LaCl3(s) (P63/m), etch reaction LaCl3(s) + 2 N2H4(g) → LaCl3(N2H4)2(g) | rev-vdW-DF2//r²SCAN+rVV10 (remark: only r2SCAN+rVV10 has a lab check's verdict) | energy of the overall reaction per atom removed: 0.77 eV
AlF3(s) (R-3c), etch reaction AlF3(s) + 3 CF3COOH(g) → Al(CF3COO)3(g) + 3 HF(g) | RPBE//r²SCAN+rVV10 (remark: only r2SCAN+rVV10 has a lab check's verdict) | energy of the overall reaction per atom removed: 2.29 eV
fluorinated (-111) surface of monoclinic ZrO2 with 18.0 F atoms per nm², reaction Zr* + 4 F* + 3 Hhfac(g) → Zr vacancy + ZrF(hfac)3(g) + 3 HF(g) at a top Zr atom (originally bonded to 6 F; already out on the surface, 6.4 Å from its lattice site), restructured surface, 1.33 nm² supercell | HSE06-D3(BJ)//r²SCAN+rVV10 (remark: r2SCAN+rVV10 missed its lab check on which materials etch; the surface has many rebuilt forms, and lower ones may exist; the surface is metastable, as it has a lower form) | energy of the overall reaction per atom removed: 2.08 eV
HfF4(-111) facet, reaction Hf* + 4 F* + 3 Hacac(g) → Hf vacancy + HfF(acac)3(g) + 3 HF(g) at a top Hf atom (originally bonded to 6 F), 1.78 nm² supercell | RPBE//r²SCAN+rVV10 (remark: r2SCAN+rVV10 missed its lab check on which materials etch) | energy of the overall reaction per atom removed: 2.14 eV
MnCl2(s) (R-3m), etch reaction MnCl2(s) + CNCH3(g) → MnCl2(CNCH3)(g) | rev-vdW-DF2//r²SCAN+rVV10 (remark: only r2SCAN+rVV10 has a lab check's verdict) | energy of the overall reaction per atom removed: 0.95 eV
SnF4(001) facet, reaction Sn* + 4 F* + 4 Htfac(g) → Sn vacancy + Sn(tfac)4(g) + 4 HF(g) (tfac = trifluoroacetylacetonate) at a top Sn atom (originally bonded to 6 F), 1.65 nm² supercell | ωB97M-V//r²SCAN+rVV10 (remark: r2SCAN+rVV10 missed its lab check on which materials etch) | energy of the overall reaction per atom removed: 4.00 eV
ScF3(s) (Pm-3m), etch reaction ScF3(s) + 2 THF(g) → ScF3(THF)2(g) | RPBE//r²SCAN+rVV10 (remark: only r2SCAN+rVV10 has a lab check's verdict) | energy of the overall reaction per atom removed: 1.00 eV
rutile SnO2(110) fluorinated to a coverage of 9.3 F atoms/nm², reaction Sn* + 4 F* + 3 HCOOH(g) → Sn vacancy + SnF(HCOO)3(g) + 3 HF(g) at a top Sn atom (originally bonded to 5 O and 1 F), 1.29 nm² supercell | HSE06-D3(BJ)//r²SCAN+rVV10 (remark: r2SCAN+rVV10 missed its lab check on which materials etch; sensitive to the slab's thickness) | energy of the overall reaction per atom removed: 5.32 eV
CuCl(110) facet, reaction Cu* + Cl* + TMEDA(g) → Cu vacancy + CuCl(TMEDA)(g) (TMEDA = tetramethylethylenediamine) at a top Cu atom (originally bonded to 3 Cl), 1.60 nm² supercell | ωB97M-V//r²SCAN+rVV10 (remark: not checked against measurements; the whole slab distorted, so it may not be the real surface) | energy of the overall reaction per atom removed: 0.67 eV